First-principles data

[RPBE] diffusion of the W self-interstitial along the coincidence interface of tetragonal WSi2(110) with Ti-terminated TiN(111), matched at 4:9 surface cells, rotated by 0.2°, TiN strained by 1.2% and 0.4% (remark: the same calculation in r2SCAN missed its lab check; an idealized interface; may depend on the cell's width; the defect's lowest form includes an antisite, and might come apart): defect segregation energy with respect to bulk WSi2 (negative = bound) = -3.63 eV
[DFT (PBEsol)] diffusion of the pair of substitutional Sb and a vacancy on Si sites along the (114)[1-10] symmetric tilt grain boundary in C11b WSi2 (remark: not checked against measurements): defect segregation energy with respect to bulk WSi2 (negative = bound) = -2.93 eV